{"formula": "wurtzite gallium nitride", "sg": "P63mc, No. 186", "case": "Sr substituting for Ga, charge -1, no free-carrier scattering, 1e20 defects/cm³, averaged over directions", "xc": "PBEsol (partly with r2SCAN force constants) + T-matrix and Boltzmann transport", "remark": "the same calculation in r2SCAN missed its lab check on dopants that give free carriers; the defect's scattering is probably a little low; from a small supercell, whose images affect the defect strongly", "lattice thermal conductivity at 300 K with defect scattering from force-constant changes only [W/(m·K)]": 100}
{"formula": "alpha-aluminum oxide", "sg": "R-3c, No. 167", "case": "Mg substituting for Al, charge -1, no free-carrier scattering, 1e20 defects/cm³", "xc": "HSE06 (partly with r2SCAN force constants) + T-matrix and Boltzmann transport", "remark": "the same calculation in r2SCAN missed its lab check on dopants that give free carriers; the defect's scattering is probably a little low", "κ_lat perpendicular to c at 300 K [W/(m·K)]": 35.4, "κL ∥ c at 300 K [W/(m·K)]": 37.1}
{"formula": "zinc-blende indium arsenide", "case": "C substituting for As, charge -1, no free-carrier scattering, 1e20 defects/cm³", "xc": "HSE06 (partly with r2SCAN force constants) + T-matrix and Boltzmann transport", "remark": "the same calculation in r2SCAN missed its lab check on dopants that give free carriers", "lattice thermal conductivity κL at 300 K in the mass-only approximation for defect scattering [W/(m·K)]": 24.3}
{"formula": "cubic boron nitride", "case": "P substituting for N, neutral, 1e20 defects/cm³", "xc": "PBEsol (partly with r2SCAN force constants) + T-matrix and Boltzmann transport", "remark": "the same calculation in r2SCAN missed its lab check", "lattice thermal conductivity κL at 300 K in the mass-only approximation for defect scattering [W/(m·K)]": 572, "lattice thermal conductivity at 300 K with defect scattering from force-constant changes only [W/(m·K)]": 695}
{"formula": "cassiterite (tin dioxide)", "case": "Si substituting for Sn, neutral, averaged over directions", "xc": "r2SCAN + T-matrix and Boltzmann transport", "remark": "this method missed its lab check", "lattice contribution to the thermal conductivity at 300 K with 1 × 10¹⁷ defects per cm³ [W/(m·K)]": 47.1, "phonon thermal conductivity at 300 K and a defect density of 1 × 10¹⁸ cm⁻³ [W/(m·K)]": 47.0, "κL at 300 K with 1 × 10¹⁹ defects/cm³ [W/(m·K)]": 45.9, "lattice contribution to the thermal conductivity at 300 K with 1 × 10²⁰ defects per cm³ [W/(m·K)]": 38.3, "phonon thermal conductivity at 300 K and a defect density of 1 × 10²¹ cm⁻³ [W/(m·K)]": 20.1}
{"formula": "zincite (zinc oxide)", "case": "Cu at an interstitial site, charge +1, no free-carrier scattering, averaged over directions", "xc": "r2SCAN + T-matrix and Boltzmann transport", "remark": "this method missed its lab check on dopants that give free carriers; the defect's scattering is probably a little low", "lattice contribution to the thermal conductivity at 300 K with 1 × 10¹⁷ defects per cm³ [W/(m·K)]": 48.0, "phonon thermal conductivity at 300 K and a defect density of 1 × 10¹⁸ cm⁻³ [W/(m·K)]": 47.3, "κL at 300 K with 1 × 10¹⁹ defects/cm³ [W/(m·K)]": 42.3, "lattice contribution to the thermal conductivity at 300 K with 1 × 10²⁰ defects per cm³ [W/(m·K)]": 26.9, "phonon thermal conductivity at 300 K and a defect density of 1 × 10²¹ cm⁻³ [W/(m·K)]": 10.5}
{"formula": "4H-silicon carbide", "sg": "P63mc, No. 186", "case": "Zn substituting for C, 4H polytype, hexagonal (h) C site, charge -1, 1 unpaired electron, no free-carrier scattering, averaged over directions", "xc": "r2SCAN + T-matrix and Boltzmann transport", "remark": "this method missed its lab check on dopants that give free carriers; the defect's scattering is probably a little low; leaves out scattering by the defect's spin or reorientation; rough, as its electronic state depends on the k-points", "lattice contribution to the thermal conductivity at 300 K with 1 × 10¹⁷ defects per cm³ [W/(m·K)]": 422, "phonon thermal conductivity at 300 K and a defect density of 1 × 10¹⁸ cm⁻³ [W/(m·K)]": 384, "κL at 300 K with 1 × 10¹⁹ defects/cm³ [W/(m·K)]": 267, "lattice contribution to the thermal conductivity at 300 K with 1 × 10²⁰ defects per cm³ [W/(m·K)]": 118}
{"formula": "MgO", "sg": "Fm-3m", "case": "Gd on Mg's site, charge +1, no free-carrier scattering", "xc": "r2SCAN + T-matrix and Boltzmann transport", "remark": "this method missed its lab check on dopants that give free carriers; the defect's scattering is probably a little low", "lattice contribution to the thermal conductivity at 300 K with 1 × 10¹⁷ defects per cm³ [W/(m·K)]": 53.7, "phonon thermal conductivity at 300 K and a defect density of 1 × 10¹⁸ cm⁻³ [W/(m·K)]": 53.3, "κL at 300 K with 1 × 10¹⁹ defects/cm³ [W/(m·K)]": 50.1, "lattice contribution to the thermal conductivity at 300 K with 1 × 10²⁰ defects per cm³ [W/(m·K)]": 35.8, "phonon thermal conductivity at 300 K and a defect density of 1 × 10²¹ cm⁻³ [W/(m·K)]": 13.9}